[r2SCAN] ZnNiZr₄ (P4/mcc, No. 124): volume = 19.2 A^3/atom
[r2SCAN+rVV10] CdAg₂GeTe₂Se₂ (C2, No. 5): volume = 28.5 A^3/atom